{"compound": "a-In-Ga-O (cation ratio In:Ga = 1:2)", "system": "Ga atom (bonded to 5 O; 2.55 Å from the defect) at interstitial H (charge -1; as H on metal; nearest metals Ga at 1.5 Å, Ga at 2.5 Å, Ga at 3.0 Å, Ga at 3.1 Å and Ga at 3.3 Å)", "method": "HSE06 on r²SCAN geometries", "remark": "such values missed their lab check; a learned potential made the glass; usually not the lowest form at this charge", "⁷¹Ga quadrupolar coupling constant C_Q [MHz]": 20.8}
{"compound": "2D heterojunction of monolayer GaS and polar α-In₂Se₃-structured monolayer Ga₂Te₃", "system": "switching-induced change, dipole away from GaS to toward GaS, 2×2/√3×√3R30° cell, polar layer strained", "method": "optB86b-vdW", "remark": "not checked against measurements", "change in the vacuum-to-vacuum electrostatic potential difference, Δ(φ_above − φ_below) [V]": 1.382, "change in conduction band offset (GaS CBM minus polar-layer CBM) [eV]": -0.702, "change in the mean on-site electrostatic potential of GaS referenced to that of the polar layer [V]": 0.664}